## (010)-oriented CrB-type ZrSi surface, 14.8-Å-thick slab
PET-MAD-S 1.6 (machine-learned potential) results
surface energy: 2.02 J/m²

## orthorhombic MgGeN2 (Pna21), (010) surface, 13.3 Å film
LDA results
remark: doubtful: it includes the strain energy of another functional's geometry
surface energy: 1.96 J/m²